DFT results

Mg2IrCu3 (R-3m)
functional: r2SCAN
density: 8.26 g/cm³
energy above competing phases: -18 meV/atom
cohesive energy: 3.92 eV/atom
states at Fermi level: 0.42 per eV per atom

Hg7PtAs16 (P-1)
functional: r²SCAN+rVV10
bulk modulus: 39 GPa

CuMnLaP2 (I-4m2)
functional: r2SCAN
bulk modulus: 90 GPa

HgAg2SiSe2S2 (C2), neutral vacant silver site, Ag-rich conditions
functional: r2SCAN
defect formation energy: 0.52 eV

double perovskite CaBa2TeO6
functional: r2SCAN
volume: 14.8 Å³ per atom

TlRbSiS3 (C2/m)
functional: HSE06
theoretical band gap: 3.37 eV

LiSr4Ag3 (Pmm2)
functional: r²SCAN+rVV10
net moment: 0.00 μB per atom

C49 HfSi2 (Cmcm), interstitial N
functional: r2SCAN
binding energy of one added N atom: -1.04 eV
volume that one added N atom takes up: 10.8 Å³
change of the cell's net moment with one N atom added: 0.00 μB

Mo7RuSc16O48 (Fmmm), (010) facet
functional: r2SCAN
surface energy: 0.88 J/m²

caesium dithionate (P6_3mc)
functional: r²SCAN+rVV10
energy of formation: -1.83 eV per atom

Mo16GdO44 (R-3)
functional: r2SCAN
energy of formation: -2.20 eV per atom

Cu3GeSe4 (Pmn21), neutral Cu vacancy
functional: r2SCAN
change of the net moment by a vacancy: 0.00 μB

Sr4IrO6 (R-3c)
functional: HSE06
theoretical band gap: 1.41 eV

barium neodymium niobate (C2/m)
functional: r2SCAN
density: 6.36 g/cm³
energy above competing phases: -29 meV/atom
experiment: Ba2NdNbO6 (Fm-3m): density = 6.534 g/cm³

TiFeBiSrO6 (R3), neutral vacant titanium site, Ti-rich conditions
functional: r²SCAN+U
defect formation energy: 12.59 eV

CuBiP2Te6 (R-3), (0001) facet, slab: large
functional: r2SCAN
adsorption energy of H by r2SCAN: 0.59 eV

Y3P2S (Immm), (103) facet
functional: r2SCAN
remark: on (103), next to P and Y
barrier to splitting gaseous H2 in r2SCAN: 1.543 eV
barrier to splitting adsorbed H2 in r2SCAN: 1.72 eV
transition-state energy for splitting H2 in r2SCAN: 1.54 eV
energy of H2's fragments side by side in r2SCAN: 1.36 eV

CrZr2O6 (P-1)
functional: r²SCAN+U, harmonic
lowest optical phonon at Γ (negative if imaginary) by r2SCAN+U: 74 cm⁻¹
highest phonon at Γ without the LO shift by r2SCAN+U: 776 cm⁻¹
lowest phonon among the waves that double the cell (negative if imaginary) by r2SCAN+U: -35 cm⁻¹
most imaginary phonon (negative, or 0 if there is none) by r2SCAN+U: -35 cm⁻¹
top of the phonon spectrum by r2SCAN+U: 797 cm⁻¹

orpiment (arsenious sulfide), (010) facet
functional: r²SCAN+rVV10
ionization potential: 6.03 eV

Sn2Pd2Ba3 (Pbcm)
functional: r2SCAN
density: 6.58 g/cm³
energy above competing phases: 20 meV/atom
cohesive energy: 3.75 eV/atom
states at Fermi level: 0.41 per eV per atom

CuRhZr (Pnma)
functional: r2SCAN
volume: 16.1 Å³ per atom

RuDy4Te (Pnma), (001) facet
functional: r2SCAN
surface energy: 0.81 J/m²

ZnCa2As2 (Ibam), elements: metals
functional: r2SCAN
remark: another defect is cheaper
energy of the cheapest swap of two unlike atoms: 2.55 eV

Ag3CsTe2 (C2/m), (40-1) facet
functional: r²SCAN+rVV10
surface energy: 0.45 J/m²